DFT results

formula, symmetry, system, method, remark, result, measured
Ga3Zr, I4/mmm, "(100) facet, 3.9 Å film", GGA-PBE, -, surface energy 1.41 J/m², -
PdCoGe2, Pmn2_1, "(100) facet, 10.2 Å film", PET-OMat-S (machine-learned potential), -, surface energy 1.25 J/m², -
ordered Hf0.5Ti0.5IrSi2, Pm, under +2% of biaxial strain in the (001) plane (on the ordered crystal's own axes), GGA-PBEsol, -, a-axis length 4.781 Å; unit-cell edge length b 3.942 Å; unit-cell edge length c 6.256 Å, -
NaBiS2, R-3m, "Cl substituting for S, 1 in 14", r²SCAN, -, a-axis length 4.113 Å; unit-cell edge length c 19.96 Å; mean dopant–neighbour distance over the 6 closest atoms 3.004 Å; volume change per atom 1.998 %, -
ordered Sc0.5In0.5N, P4/mmm, "neutral Sc-site vacancy, 32-atom cell", GGA-PBE, "doubtful: the moment doesn't fit the electron count, so bands are partly filled on this k-mesh", net spin magnetic moment per cell 2.179 μ_B; largest local spin magnetic moment μ_spin 0.204 μ_B, -
Ag3LiC2O6, P1, -, SevenNet-0 (machine-learned potential), -, E_f -1.06 eV/atom, -
SnGeS2, Pmc21, -, LDA, -, electron effective mass 0.38 m0, -
InS, P63/mmc, -, PBE+D3(BJ), -, electron effective mass 0.14 m0, "InS (orthorhombic, Pnnm): electron mass = 0.4 m_e"
CdSiCTe, R3m, -, GGA-PBEsol, -, DOS near E_F (about ±0.2 eV) 0.187 states/eV per atom; mean Fermi velocity ⟨v_F⟩ 3.442 10⁵ m/s, -
h-MgO, P63/mmc, "(10-10) surface, 12.2 Å film", HSE06, -, EA 1.89 eV, MgO (Fm-3m): electron affinity = 1 eV
MgZn3Sn2Ge2N8, P1, -, PW91, doubtful: it includes the strain energy of another functional's geometry, E_f -0.16 eV/atom, -
NiMnP, Pnma, "(010) facet, 3.4 Å film", GGA-PBE, -, work function φ 4.45 eV, -
ScAg2Al, Fm-3m, "(110) surface, 9.2 Å film", GGA-PBEsol, -, average distance from each atom to its closest neighbor 2.772 Å; extent of the slab's atomic coordinates along the surface normal 7.103 Å; smallest interatomic separation 2.739 Å, -
ZrPbS2F2, P4mm, "isolated sheet, 3 layers", MACE-MPA-0+D3(BJ) (machine-learned potential), -, cleaving energy 1.13 J/m², -
Ir7Pt, Cmmm, -, r²SCAN, -, DOS near E_F (about ±0.4 eV) 0.994 states/eV per atom, -
ZrSSe, P3m1, -, PBE+D3(BJ), -, a-axis length 3.680 Å; unit-cell edge length c 5.868 Å; mass density 4.879 g/cc; average distance from each atom to its closest neighbor 2.595 Å; average spacing between neighboring layers 5.868 Å, -